Simulation summary

| formula | symmetry | method | remark | result |
|---|---|---|---|---|
| TiFe<sub>2</sub>Zn | No. 123 | WC | doubtful | magnetization M 0.66 μB/atom |
| Au<sub>7</sub>Ni<sub>2</sub> | No. 162 | HSEsol+SOC | - | average DOS within approximately ±0.2 eV of the Fermi level 0.385 states/eV per atom |